Computed values

We ran GGA-PBE on ferroelectric TaLiO3 (#161) and found that its density is 7.232 g/cc, its average nearest-neighbour interatomic distance is 1.952 Å, its a-axis length is 5.192 Å, its unit cell dimension c is 13.92 Å and its average bond length from Ta to its 3 closest atoms is 1.923 Å. As measured, TaLiO3 (R3c) has a density of 7.451 g/cm³ (trigonal, 293 K) and a = 5.153, c = 13.78 Å (rhombohedral perovskite).

When ordered K0.5Na0.5ZnF3 (#225) is calculated with GGA-PBE, the density is 3.707 g/cc, the average nearest-neighbour interatomic distance is 2.218 Å, the a-axis length is 8.193 Å, the average bond length from K to its 12 closest atoms is 2.897 Å and the average bond length from Na to its 12 closest atoms is 2.897 Å.